At the LAK on r2SCAN geometries level, an In atom (bonded to 5 O; 3.05 Å from the defect) at an O vacancy (charge +2; the missing O was bonded to 2 In and 1 Zn; nearest metals Zn at 2.3 Å, In at 2.3 Å, In at 2.8 Å, In at 3.1 Å and In at 3.2 Å) in In-Ga-Zn oxide (amorphous, 2:1:3 metal atomic ratio) (remark: such values missed their lab check, which had only other elements; a learned potential made the glass) shows a ¹¹⁵In C_Q of 274 MHz.

At the HSE06 on r2SCAN geometries level, an In atom (bonded to 6 O; 3.10 Å from the defect) at an O vacancy holding two H (charge 0; as two H on metals; the missing O was bonded to 2 In and 1 Ga; nearest metals Ga at 1.7 Å, In at 2.2 Å, In at 2.2 Å, In at 3.6 Å and Ga at 3.7 Å) in amorphous oxide of In and Ga in the atomic ratio 1:1 (remark: such values missed their lab check, which had only other elements; a learned potential made the glass) shows a ¹¹⁵In C_Q of 214 MHz.

At the r2SCAN with semicore states level, an In atom (bonded to 7 O at 2.15 to 2.50 Å) in amorphous oxide of In and Zn in the atomic ratio 2:1 (pristine, quenched model 4) (remark: such values missed their lab check, which had only other elements; a learned potential made the glass) shows a ¹¹⁵In C_Q of 151 MHz.

At the LAK on r2SCAN geometries level, an In atom (bonded to 5 O at 2.08 to 2.22 Å) in amorphous oxide of In and Zn in the atomic ratio 5:1 (pristine, quenched model 4) (remark: such values missed their lab check, which had only other elements; a learned potential made the glass) shows a ¹¹⁵In C_Q of 228 MHz.